First-principles data

1. Al-doped 4H-SiC (P6₃mc, 1.3×10²¹ cm⁻³, 2.78% of C sites substituted), periodic array of neutral dopants, site beside 4 Si (quasi-cubic), at the undoped r2SCAN lattice, site symmetry 3m, no spin-orbit coupling: TASK on r2SCAN geometries (remark: not checked against measurements; another form is close in energy, and other methods may prefer it) magnetic moment per dopant atom 1 Bohr magnetons, Al local moment 0.15 Bohr magnetons, magnetic moment μ_NN on the neighbors of Al 0.21 Bohr magnetons